First-principles data

| formula | symmetry | system | functional | result |
|---|---|---|---|---|
| Mg5Tl | R3 | - | r2SCAN meta-GGA | ΔHf 0.0 eV/atom |
| Co2O2(OH)2·H2O | P1 | no spin | r2SCAN+rVV10 | ρ_calc 3.79 g/cm³; atomisation energy per atom 4.21 eV/atom |
| orthorhombic BeNi2B2 | Cmmm, No. 65 | - | DFT (PBE) | theoretical bandgap 0.0 eV |
| rhombohedral Rh9WV2 | R-3m, No. 166 | - | r2SCAN meta-GGA | bulk modulus 289 GPa |
| monoclinic Ti2O3 (titanium(III) oxide) | C2/c, No. 15 | - | r2SCAN+U | max. atomic moment 0.62 μB; Js 0.00 T; lowest energy among non-FM spin configurations, referenced to FM -116.2 meV per magnetic atom |
| orthorhombic NaHF2 (sodium bifluoride) | Fdd2, No. 43 | - | DFT (PBE) | net magnetic moment μ 0.0 μ_B/atom |
| rhombohedral AuNiF6 | R-3, No. 148 | - | HSE06 hybrid DFT | theoretical bandgap 2.1 eV |
| monoclinic Ru2RbO5Cl | Cm, No. 8 | - | r2SCAN+rVV10 | max. atomic moment 1.16 μB; Js 0.00 T; lowest energy among non-FM spin configurations, referenced to FM -157 meV per magnetic atom |
| orthorhombic VKBr3 | Imma, No. 74 | - | r2SCAN+U+rVV10 | net magnetic moment μ 0.0 μ_B/atom |
| rhombohedral WMn2CoO6 | R3, No. 146 | transition: Néel | r2SCAN+U fit to orders | θCW (fit to energies of magnetic configurations) -151 K |
| monoclinic Ir3PSe4 | Cc, No. 9 | - | HSE06+D3 | theoretical bandgap 1.0 eV |
| hexagonal VCsF3 | P6_3/mmc, No. 194 | double counting: following, kelvin: 600 | PBEsol+DMFT at 600 K | percentage of magnetic-ion-derived states at the poorer edge of the DMFT gap Eg, reported as 0 if Eg is zero or set by a wide band 85 % |
| orthorhombic ReLaCaC2 | Pnma, No. 62 | - | r2SCAN meta-GGA | ρ_calc 6.88 g/cm³; atomisation energy per atom 6.03 eV/atom; density of states at the Fermi energy 0.44 per eV per atom |
| rhombohedral MoMnCa2O6 | R-3, No. 148 | - | r2SCAN+U | ΔHf -2.6 eV/atom |
| trigonal Ni5Ca3Si | P-3m1, No. 164 | - | r2SCAN meta-GGA | ρ_calc 5.33 g/cm³; energy above the lowest-energy combination of other phases 30 meV per atom; atomisation energy per atom 4.07 eV/atom; density of states at the Fermi energy 0.53 per eV per atom |
| orthorhombic CdPbO2F2 | Fdd2, No. 43 | - | r2SCAN meta-GGA | net magnetic moment μ 0.0 μ_B/atom |